ordered Rb0.2Na0.8I in C2/m by HSE03 → theoretical band gap 4.32 eV
Mo2ReSe6 in Cm, sheet, 2 layers by r2SCAN+D3(BJ) → theoretical band gap 0.00 eV
LaTeSe2O in P4/nmm by HSE → theoretical band gap 0.00 eV
MgPt2In(100) in I4/mmm, 6.2 Å film by HISS → theoretical band gap 0.00 eV